Computed values

| Formula | Symmetry | Functional | Result |
|---|---|---|---|
| HfCrAs | P-62m | r2SCAN meta-GGA | energy of formation -0.64 eV/atom |
| Co2FeNi | I-4m2 | r2SCAN meta-GGA | wavelength (dip in reflectance) 500 nm; reflectance (dip in reflectance) 57 % |
| Mg5Pt3 | I4/mcm | r2SCAN meta-GGA | plasma frequency 4.92 eV; rms Fermi velocity 6.98 ×10⁵ m/s; resistivity times mean free path 15.1 ×10⁻¹⁶ Ω m²; lowest plasma frequency 4.79 eV; highest plasma frequency 5.15 eV; resistivity times mean free path along best axis 14.3 ×10⁻¹⁶ Ω m² |
| PdScYZn | F-43m | r2SCAN meta-GGA | unscreened plasma energy of free electrons 4.69 eV; lowest plasmon 12.11 eV; plasmonic quality −ε1/ε2 at 633 nm 0.62; sunlight absorbed by an opaque piece 40 %; daylight through a 10 nm film 53 %; mean interband ε2 from 800 to 2500 nm 24 |
| AlFeMn2 | Pmmm | r2SCAN meta-GGA | interband ε2 (0.5 eV) 78; interband ε2 (0.75 eV) 54; interband ε2 (1 eV) 39; interband ε2 (1.25 eV) 36; interband ε2 (1.5 eV) 35; interband ε2 (2 eV) 22 |
| La3O14Ti4Y | R-3m | r2SCAN meta-GGA | elastic constant (C11) 313 GPa; elastic constant (C12) 130 GPa; elastic constant (C13) 125 GPa; elastic constant (C33) 344 GPa; elastic constant (C44) 101 GPa; elastic constant (C14) 4.7 GPa |
| Mo5Nb | Cmmm | r2SCAN meta-GGA | interband ε2 (3 eV) 22; interband ε2 (5 eV) 20 |
| CoGe3Nd | I4mm | r2SCAN meta-GGA | states at the Fermi level 0.33 per eV per atom |